DFT results

crystal, space group, case, measured, method, calculated band gap [eV]
Y₂InGaSe₆, P6̄m2, at a pressure of 4 GPa, -, optB86b-vdW, 0.00
MgZnO₂, P4̄m2, shear strain of +5.4% between the [100] and [001] directions, Mg0.5Zn0.5O (alloy): band gap 4.5 eV (film), GW (G0W0 from PBE), 3.82
silver aluminate, P6₃/mmc, at a pressure of 8 GPa, "AgAlO2 (orthorhombic β, Pna21) at ambient pressure: band gap 2.95 eV", PBE+D2, 1.68
Ti₂GeO₆, C222, uniaxial [100] strain of +1.2%, -, DFT-LDA, 3.72